Computed values

* Si-terminated HfSi(210) slab with HfF4 adsorbed (bulk axes b < c < a): rev-vdW-DF2 shortest bond from adsorbate Hf to surface Si 2.66 Å, shortest bond from adsorbate Hf to surface Hf 3.23 Å, shortest bond from adsorbate F to surface Hf 2.13 Å, longest Hf-F bond length within the adsorbate 2.09 Å